## monoclinic Si2CGe (Cm), uniaxial [100] strain of +2%
r2SCAN results
average DOS within approximately ±0.4 eV of the Fermi level: 0.177 states/eV per atom
E_strain: 3.579 meV atom⁻¹
longitudinal stress in uniaxial tension (+) or compression (−): 3.976 GPa

## hexagonal ZrCo6SiGe5 (P6mm), +3% isotropic strain within the (0001) plane
LAK results
remark: doubtful: the average over energy may be far from the value at the Fermi level itself, and can even change the other way
average DOS within approximately ±0.4 eV of the Fermi level: 0.516 states/eV per atom